{"formula": "gamma-indium(II) selenide", "case": "arsenic on the selenium site (site 1 of 2), 1 in every 14 substituted", "xc": "PBE+D3(BJ)", "a [Å]": 4.063, "cell parameter along the c axis [Å]": 24.45, "mean dopant-site bond length (CN = 3) [Å]": 2.617, "relative change in volume per atom [%]": -0.519}